{"formula": "monoclinic hafnium oxide", "case": "substitutional As on the O site, on the O site with 4 Hf neighbours at a mean 2.20 Å, net spin 0 μB at charge +5 and 1 μB at charge +4, in a metastable form at charge +5", "xc": "HSE06", "remark": "it has rearranged away from the named sites; one charge is never the lowest (negative U); an unsure charge correction; such values missed their lab check", "FWHM at 0 K of the luminescence from electron capture by a centre of charge +5 [eV]": 0.55}